Calculations on fluorine at the arsenic position in ZB GaAs (charge 0) with r²SCAN (remark: such values missed their lab check; one k-point can split like atoms by about 0.3 eV) yield a ΔEB(As 3d) relative to the perfect crystal (initial state, mean of 4 atoms 3.7 Å from the defect centre) of 0.04 eV, a ΔEB(As 3d) relative to the perfect crystal (initial state, mean of 2 atoms 3.8 Å from the defect centre) of 0.03 eV, a ΔEB(As 3d) relative to the perfect crystal (initial state, mean of 2 atoms 3.9 Å from the defect centre) of 0.14 eV and an As 3d EB(defective) − EB(pristine) in the initial-state picture for an atom 4.4 Å from the defect centre of -0.11 eV.